Simulation summary

Formula, Space group, Functional, Softest optical mode frequency at q = 0 (negative if unstable) [1/cm]
Rh3In, Pm-3m, PET-OMat-S (machine-learned potential), 113.0
MgGa2O3Se, P1, SevenNet-l3i5 (machine-learned potential), 114.3
Bi2S2Se, R3m, rev-vdW-DF2, 40.86
Nb2TiCN2, I4/mmm, DFT-PBEsol, 137.7